fourth transition state in the aqueous cleavage of the Ge-N bond of GeF3-NHGe(OH)3 (a cluster model of the oxidised surface of a nitride of Ge) by HF, 3 further explicit waters, etchant at 1 mol/L, associative path; at this point: Ge-F forms and H transfer by ωB97M-V/SMD//B3LYP-D4 => Ge-N Wiberg bond order (bond to the leaving group) 0.55, intrinsic atomic orbital charge on the central Ge 1.84 e, intrinsic atomic orbital charge on the leaving N -0.87 e, Ge-F Wiberg bond order (forming bond) 0.06
second transition state in the aqueous cleavage of the Ge-N bond of GeF3-NHGe(OH)3 (a cluster model of the oxidised surface of a nitride of Ge) by HCl, 3 further explicit waters, etchant at 1 mol/L, its parts already together, associative path; at this point: H transfer by ωB97M-V/SMD//B3LYP-D4 => Ge-N Wiberg bond order (bond to the leaving group) 0.70, intrinsic atomic orbital charge on the central Ge 1.67 e, intrinsic atomic orbital charge on the leaving N -1.00 e